Calculations on an O atom (bonded to 1 Ga and 2 Zn at 1.82 to 1.96 Å) in amorphous InGaZnO4 of low density (5.24 g/cm³) (defect-free, quenched sample 3) with LAK on r2SCAN geometries (remark: such values missed their lab check; a learned potential made the glass) yield a ¹⁷O quadrupolar coupling constant C_Q of 4.21 MHz.